Simulation summary

[HSE06] AsBrF3Fr (space group C2/m, monoclinic): calculated lowest direct bandgap = 5.00 eV, calculated band-gap energy (incl. SOC) = 4.93 eV, calculated minimum vertical band gap in the presence of SOC = 4.93 eV
[r2SCAN] AgBi2Pd9 (space group P4/mmm, tetragonal): optical dielectric constant (real part, 633 nm) = -8.3, imaginary part of the dielectric function at 633 nm = 30
[r2SCAN] Ag2Ba2CaCuF14 (space group C2/c, monoclinic): m*_DOS (electrons) = 15 mₑ, conduction band effective density of states N_c at 300 K = 1.4e+21 per cm³, energy offset of the next same-spin conduction band = 0.00 eV, m_h* (DOS) = 19 mₑ, effective density of states for holes at T = 300 K = 2.1e+21 per cm³, VB1–VB2 splitting in the spin channel of the VBM = 0.00 eV
[r2SCAN] CoZnZr6 (space group I4/mmm, tetragonal): net magnetization = 0.14 Bohr magnetons per atom
[r²SCAN+rVV10] C13H13AgN2O2S (space group P-1, triclinic): shear elastic modulus = 7.3 GPa, modulus of elasticity = 18.8 GPa, Poisson coefficient = 0.28, ρ_calc = 1.92 g/cm^3, bulk modulus under hydrostatic loading = 12.8 GPa, universal anisotropy factor A_U = 2.4
[r²SCAN+rVV10] Ce2Rb2Te5 (space group Cmce, orthorhombic): mean atoms-in-molecules (AIM) charge on Rb = 0.78 e, mean atoms-in-molecules (AIM) charge on Ce = 1.66 e, mean atoms-in-molecules (AIM) charge on Te = -0.98 e
[HSE06] Na2GeTeO6 (space group P-31c): calculated lowest direct bandgap = 4.94 eV, calculated band-gap energy (incl. SOC) = 4.87 eV, calculated minimum vertical band gap in the presence of SOC = 4.93 eV
[r²SCAN+U] F6FeSnZn (space group C2, monoclinic): elastic constant C44 = 24.3 GPa, elastic constant C55 = 28.8 GPa, elastic constant C66 = 20.6 GPa, elastic constant C15 = -11.7 GPa, elastic constant C25 = 4.0 GPa, elastic constant C35 = -1.8 GPa
[r2SCAN] HfP5Sc4 (space group Immm, orthorhombic): shear elastic modulus = 78.8 GPa, modulus of elasticity = 191 GPa, Poisson coefficient = 0.22, ρ_calc = 4.60 g/cm^3, bulk modulus under hydrostatic loading = 112 GPa, universal anisotropy factor A_U = 0.34
[r2SCAN] B4ScTa (space group Immm, orthorhombic): per-atom electron population of the occupied Sc(3d) states = 2.0, barycentre of the filled part of the Sc 3d band referenced to the Fermi energy = -3.69 eV, per-atom electron population of the occupied Ta(5d) states = 3.8, barycentre of the filled part of the Ta 5d band referenced to the Fermi energy = -4.19 eV, per-atom electron population of the occupied B(2p) states = 2.5, barycentre of the filled part of the B 2p band referenced to the Fermi energy = -5.34 eV
[r2SCAN] LuCo3P2 (space group Pmmn): distance between the nearest cobalt and phosphorus atoms = 2.13 angstrom, distance between the nearest lutetium and phosphorus atoms = 2.75 angstrom
[r²SCAN+rVV10] C12H9ClN2O (space group P-1, triclinic): CBM effective mass = 4.00 mₑ
[r2SCAN] In3MgPt4Sr2 (space group P-4m2, tetragonal): mean atoms-in-molecules (AIM) charge on Sr = 1.45 e, mean atoms-in-molecules (AIM) charge on Mg = 1.52 e, mean atoms-in-molecules (AIM) charge on Pt = -1.46 e, mean atoms-in-molecules (AIM) charge on In = 0.48 e
[r2SCAN] Pt2TaV (space group P4/mmm, tetragonal): mean atoms-in-molecules (AIM) charge on Ta = 1.29 e, mean atoms-in-molecules (AIM) charge on V = 1.01 e, mean atoms-in-molecules (AIM) charge on Pt = -1.15 e
[r2SCAN] Fe2Co3Ge (space group P-3m1): log-log slope of magnetic moment versus volume = 0.28, bulk modulus under hydrostatic loading = 205 GPa
[r²SCAN+rVV10] C11H14N4O9 (space group P21, monoclinic): cell volume per atom = 9.0 Å^3/atom